Calculated properties

At the HSE06 level, an interstitial vanadium atom in diamond cubic Si (#227) (charge 0, spin 5/2, about Td symmetry, nucleus: Si with 4 Si at 2.31 to 2.35 Å, 4.8 Å from the atom with the most spin, mean of 4 alike) (remark: the ground state is unsure; the isotropic part lacks core polarization) shows an eigenvalue of A(²⁹Si) closest to zero of -2.78 MHz, a ²⁹Si principal hyperfine coupling constant (intermediate in magnitude) of -2.80 MHz and a ²⁹Si HF tensor principal value A_ii (largest in magnitude) of -2.80 MHz.